{"formula": "VWMoCr", "sg": "#216", "xc": "r2SCAN", "average Bader volume per V atom [Å³]": 10.5, "average Bader volume per W atom [Å³]": 18.0, "average Bader volume per Mo atom [Å³]": 16.4, "average Bader volume per Cr atom [Å³]": 12.1}